Simulation summary

We ran DFT-PBEsol on Fe₄Co₃Ni (Pmm2) (+2% biaxial strain in the (010) plane, other dimensions held) (remark: doubtful) and found that its energy relative to the unstrained structure is 12.62 meV/atom.

We ran DFT-PBE on C40 HfSn₂ (+2.4% biaxial strain in the (0001) plane) (remark: doubtful) and found that its energy relative to the unstrained structure is 15.81 meV/atom.

We ran DFT-PBEsol on AgCu₃In₂ (Amm2) (+1.2% biaxial strain in the (001) plane) (remark: doubtful) and found that its energy relative to the unstrained structure is 1.901 meV/atom.

When ordered PdGe₀.₅Si₀.₅ (P2₁) (+0.8% biaxial strain in the (001) plane) is calculated with PET-OMAD-S (machine-learned potential), the energy relative to the unstrained structure is 0.754 meV/atom and the avg. in-plane stress (+ = tension) is 1.099 GPa.

When NbW₃Se₈ (Pmm2) (-2% biaxial strain in the (010) plane) is calculated with PBE+D3(BJ), the energy relative to the unstrained structure is 11.93 meV/atom and the avg. in-plane stress (+ = tension) is -4.832 GPa.

When ordered Ge₀.₂₅Si₀.₇₅ (Cm) (-1% biaxial strain in the (001) plane) is calculated with PET-OMAD-S (machine-learned potential), the energy relative to the unstrained structure is 2.429 meV/atom and the avg. in-plane stress (+ = tension) is -1.885 GPa.

We ran DFT-PBEsol on Ba₃Ti₂SnO₉ (Cmm2) (-1.2% uniaxial strain along [010]) and found that its energy relative to the unstrained structure is 1.691 meV/atom and its applied uniaxial stress (σ > 0 for tension) is -3.269 GPa.

When InAlO₃ (R32) (-1% biaxial strain in the (10-10) plane) is calculated with SevenNet-l3i5+D3(BJ) (machine-learned potential), the energy relative to the unstrained structure is 2.147 meV/atom and the avg. in-plane stress (+ = tension) is -3.203 GPa.

We ran MACE-MPA-0 (machine-learned potential) on ScIn2GaO6 (R3) (+1.2% biaxial strain in the (0001) plane) and found that its energy relative to the unstrained structure is 3.360 meV/atom and its avg. in-plane stress (+ = tension) is 3.670 GPa.

When silicon dicarbide (P3̄m1) (+1% biaxial strain in the (0001) plane) is calculated with PET-OMAD-S (machine-learned potential), the energy relative to the unstrained structure is 3.010 meV/atom and the avg. in-plane stress (+ = tension) is 5.310 GPa.

We ran DFT-PBEsol on GeSi₂O₆ (C222) (-0.8% uniaxial strain along [001]) and found that its energy relative to the unstrained structure is 0.232 meV/atom and its applied uniaxial stress (σ > 0 for tension) is -0.580 GPa.

When Sc₂Au₂O₃Se₃ (C2) (+1% uniaxial strain along [100]) is calculated with PET-OMAD-S+D3(BJ) (machine-learned potential), the energy relative to the unstrained structure is 0.828 meV/atom and the applied uniaxial stress (σ > 0 for tension) is 1.579 GPa.

We ran DFT-PBE on MoSi3C4 (Cm) (-3% uniaxial strain along [001]) and found that its energy relative to the unstrained structure is 10.33 meV/atom and its applied uniaxial stress (σ > 0 for tension) is -9.731 GPa.

When indium nitride (F4̄3m) (-3% biaxial strain in the (001) plane) is calculated with DFT-r2SCAN, the energy relative to the unstrained structure is 13.47 meV/atom and the avg. in-plane stress (+ = tension) is -4.641 GPa.

When ordered Sn₀.₅Ge₀.₅O₂ (Cmmm) (-0.75% biaxial strain in the (001) plane) is calculated with rigid-ion Morse (force field), the energy relative to the unstrained structure is 1.808 meV/atom and the avg. in-plane stress (+ = tension) is -3.671 GPa.

When Si₆CGe₅ (P3m1) (-1.5% biaxial strain in the (0001) plane) is calculated with DFT-PBEsol (remark: doubtful), the energy relative to the unstrained structure is 5.642 meV/atom.

We ran DFT-PBE on LiLaPbP₂ (Pmmm) (-2.25% biaxial strain in the (001) plane, other dimensions held) (remark: doubtful) and found that its energy relative to the unstrained structure is 11.90 meV/atom.

When MnFePtNi₉ (P4mm) (-2.4% biaxial strain in the (110) plane) is calculated with MACE-MPA-0 (machine-learned potential), the energy relative to the unstrained structure is 16.97 meV/atom and the avg. in-plane stress (+ = tension) is -9.937 GPa.

When rhombohedral perovskite lanthanum aluminate (+3% biaxial strain in the (11-20) plane) is calculated with PET-OMat-S (machine-learned potential), the energy relative to the unstrained structure is 21.38 meV/atom and the avg. in-plane stress (+ = tension) is 10.03 GPa.

We ran MACE-MPA-0 (machine-learned potential) on ordered SnGe₀.₅Si₁.₅N₄ (Pm) (-2% biaxial strain in the (001) plane) and found that its energy relative to the unstrained structure is 6.866 meV/atom and its avg. in-plane stress (+ = tension) is -4.269 GPa.

When Ge2CO2 (I-4m2) (-0.5% biaxial strain in the (001) plane) is calculated with PBE+D3(BJ), the energy relative to the unstrained structure is 0.544 meV/atom and the avg. in-plane stress (+ = tension) is -1.381 GPa.

When TiWSi4 (Amm2) (+2% uniaxial strain along [100], other dimensions held) is calculated with PET-MAD-S 1.6 (machine-learned potential), the energy relative to the unstrained structure is 3.860 meV/atom and the applied uniaxial stress (σ > 0 for tension) is 4.192 GPa.

When PdNi₉Al₂ (P4/mmm) (-3% biaxial strain in the (001) plane) is calculated with EAM (force field), the energy relative to the unstrained structure is 10.88 meV/atom and the avg. in-plane stress (+ = tension) is -5.215 GPa.

When aluminum tantalate (C2/c) (+2.25% biaxial strain in the (001) plane, other dimensions held) is calculated with DFT-PBEsol, the energy relative to the unstrained structure is 12.05 meV/atom and the avg. in-plane stress (+ = tension) is 8.722 GPa.

When ordered BaZr₀.₅Ti₀.₅O₃ (P4/mmm) (-1% biaxial strain in the (001) plane) is calculated with SevenNet-0 (machine-learned potential), the energy relative to the unstrained structure is 2.850 meV/atom and the avg. in-plane stress (+ = tension) is -3.264 GPa.

When ordered In₀.₅Al₀.₅As₀.₂₅Sb₀.₇₅ (Pmm2) (+0.8% biaxial strain in the (100) plane) is calculated with DFT-PBEsol, the energy relative to the unstrained structure is 1.178 meV/atom and the avg. in-plane stress (+ = tension) is 0.791 GPa.

We ran PET-MAD-S 1.6+D3(BJ) (machine-learned potential) on a two-dimensional crystal of ordered Mg₀.₅Cd₀.₅Cl₂ (-2% uniaxial strain in its plane, at right angles to a shortest lattice vector) and found that its energy relative to the unstrained structure is 1.737 meV/atom and its 2D uniaxial stress σ (positive in tension) is -0.710 N/m.

We ran CHGNet 0.3.0 (machine-learned potential) on fluorite-type LuH2 (Fm-3m) (-0.5% biaxial strain in the (111) plane) and found that its energy relative to the unstrained structure is 0.184 meV/atom and its avg. in-plane stress (+ = tension) is -0.549 GPa.

When frohbergite (iron ditelluride) (-2% uniaxial strain along [010]) is calculated with DFT-PBE, the energy relative to the unstrained structure is 5.877 meV/atom and the applied uniaxial stress (σ > 0 for tension) is -4.471 GPa.

When ordered MgS₀.₅Se₀.₅ (P4/mmm) (-0.75% uniaxial strain along [110]) is calculated with MACE-MPA-0 (machine-learned potential), the energy relative to the unstrained structure is 0.371 meV/atom and the applied uniaxial stress (σ > 0 for tension) is -0.832 GPa.

When ordered AlP₀.₂₅Sb₀.₂₅As₀.₅ (I4̄) (+1.6% biaxial strain in the (001) plane) is calculated with GFN1-xTB (tight binding), the energy relative to the unstrained structure is 2.658 meV/atom and the avg. in-plane stress (+ = tension) is 1.161 GPa.

We ran GFN1-xTB (tight binding) on Pb3CdSeTe3 (Pmmm) (-3.6% uniaxial strain along [010]) and found that its energy relative to the unstrained structure is 29.37 meV/atom and its applied uniaxial stress (σ > 0 for tension) is -9.383 GPa.